DFT results

Task: estimate the PBEsol result for InTi2C MAX phase (3 GPa).
Answer: volume change -2.029 %

Task: estimate the LAK result for CoFeLa2O6 in P-1, triclinic.
Answer: net spin moment 0.50 Bohr magnetons per atom

Q: What does r2SCAN give for rock-salt LaS in Fm-3m?
A: The mean density of states in a window of roughly ±0.4 eV centred on EF is 0.500 states/eV per atom.

Task: estimate the r2SCAN result for Cu5Au3Sb8 in P-3m1, trigonal.
Answer: mean density of states in a window of roughly ±0.4 eV centred on EF 0.417 states/eV per atom